First-principles data

Crystal, Symmetry, Method, Remark, Magnetic moment per atom [μB per atom]
FeCoNi2B2 (iron cobalt nickel boride), "P-42m, No. 111", DFT (PBEsol), the magnetic order is undecided, 0.48